## Cu₂GdPrO₂S₂ (P4mm, tetragonal)
DFT-r2SCAN results
remark: 4f levels left out
energy above hull: 15 meV/atom
density: 6.74 g/cm³
net moment without the 4f moments of Pr: 0.00 μB per formula unit

## AuNa₂TeI₆ (P1, triclinic)
r2SCAN+rVV10 results
hole mass (at 25° from the normal to the ac plane): 0.29 m_e
hole mass (at 17° from [1−1−1]): 0.73 m_e
hole mass (at 21° from a): 1.4 m_e

## Cu₉SrSi₄ (I4/mcm, tetragonal)
DFT-r2SCAN results
remark: metallic, and in good metals electrons carry most of the heat
bulk over shear modulus: 1.75
longitudinal sound speed: 5.93 km/s
transverse sound speed: 3.38 km/s
mean sound speed: 3.75 km/s
Debye temperature: 470 K
minimum lattice thermal conductivity: 1.2 W/(m K)

## PaCdCl₆ (R-3, rhombohedral)
r2SCAN+rVV10 shifted to the HSE06 gap results
onset of direct absorption at 1 per μm: 4.67 eV
calculated onset above band gap: 1.67 eV
onset of direct absorption at 10 per μm: 6.23 eV
direct absorption at 589 nm: 0.00 per μm
efficiency of an ideal solar cell 0.5 μm thick by direct absorption: 0.6 %

## La3SbN (P63/mmc)
r2SCAN+rVV10 results
permittivity at 633 nm (ε1): 0.98
permittivity at 633 nm (ε2): 6.8

## HfPd5Pt6 (P2/m)
DFT-r2SCAN results
colour CIELAB (L*): 86
colour CIELAB (a*): -1
colour CIELAB (b*): 6
colour CIELAB (C*): 6

## V₄Pb₃O₃F₁₉ (Cc, monoclinic)
r2SCAN+U results
magnetisation: 0.029 T

## V3Ni4Pt4 (Immm)
DFT-r2SCAN results
energy of formation: -0.40 eV/atom

## ordered Ba₀.₅Ca₀.₅Fe₂O₄ (P-31m, trigonal)
r2SCAN+U results
mean Bader basin volume (Ba): 23.6 Å³
mean Bader basin volume (Ca): 11.9 Å³
mean Bader basin volume (Fe): 9.6 Å³
mean Bader basin volume (O): 15.2 Å³

## Cu₂Pd₈Rh (C2/m, monoclinic)
DFT-r2SCAN results
magnetisation: 0.20 T
spin polarisation at Fermi level: -11 %

## CaVMnP2 (I-4m2)
DFT-r2SCAN results
nearest neighbours (Mn–P): 2.39 Å
nearest neighbours (V–P): 2.39 Å
nearest neighbours (Ca–P): 3.14 Å

## AlAu₆Ag₃ (P2₁/m, monoclinic)
DFT-r2SCAN results
mean Bader charge (Ag): 0.21 e
mean Bader charge (Au): -0.43 e
mean Bader charge (Al): 1.93 e

## ZnPt2AuO6 (Cmmm)
DFT-r2SCAN results
mean Bader charge (Zn): 1.37 e
mean Bader charge (Pt): 1.50 e
mean Bader charge (Au): 1.11 e
mean Bader charge (O): -0.91 e

## Zn₈Au₆Sc (R-3, rhombohedral)
DFT-r2SCAN results
energy of formation: -0.28 eV/atom

## VNa₅O₅ (Pbcm, orthorhombic)
DFT-HSE06 results
calculated band gap: 3.67 eV

## Rb2ThCl4F2 (C2/m)
r2SCAN+rVV10 results
electron density of states mass: 9.5 m_e
effective density of conduction states at 300 K: 7.4e+20 per cm³
distance to the next conduction band: 0.01 eV
hole mass: 2.5 m_e
hole density of states mass: 3.6 m_e
effective density of valence states at 300 K: 1.7e+20 per cm³

## Y5Al (Cmmm)
DFT-r2SCAN results
states at the Fermi level per eV per atom of its element (Y 4d): 1.10
states at the Fermi level per eV per atom of its element (Al 3p): 0.30

## HfTiCu (I4mm)
DFT-r2SCAN results
unscreened plasma energy of free electrons: 3.35 eV
least unscreened plasma energy over polarisations: 2.73 eV
lowest plasmon: 15.13 eV
sunlight absorbed by an opaque piece: 41 %
daylight through a 10 nm film: 16 %
width of hyperbolic range: 0.00 eV

## Al₂Pd₃La (Cmcm, orthorhombic)
DFT-r2SCAN results
mean Bader basin volume (La): 22.6 Å³
mean Bader basin volume (Pd): 24.8 Å³
mean Bader basin volume (Al): 8.1 Å³

## Al₉Mg₂Sr (R-3m, rhombohedral)
DFT-r2SCAN results
permittivity at 633 nm (ε1): -24
permittivity at 633 nm (ε2): 27

## InGd₃O₆ (Cmc2₁, orthorhombic)
DFT-r2SCAN results
mean Bader basin volume (Gd): 14.5 Å³
mean Bader basin volume (In): 14.8 Å³
mean Bader basin volume (O): 14.3 Å³

## BiMgSrH (P4/nmm, tetragonal)
DFT-r2SCAN results
energy above hull: 0.0 meV/atom
cohesive energy: 2.76 eV/atom
density: 5.52 g/cm³
formation energy with spin-orbit coupling: -0.709 eV/atom

## UCaBa₂O₆ (C2/m, monoclinic)
DFT-HSE06 results
calculated least direct gap: 4.13 eV
calculated band gap with spin-orbit coupling: 3.82 eV
calculated least direct gap with spin-orbit coupling: 3.83 eV

## BaSrCu10 (Pmmm)
DFT-r2SCAN results
unscreened plasma energy of free electrons: 4.40 eV
least unscreened plasma energy over polarisations: 3.41 eV
lowest plasmon: 7.03 eV
plasmonic quality −ε1/ε2 at 633 nm: 0.75
sunlight absorbed by an opaque piece: 31 %
daylight through a 10 nm film: 39 %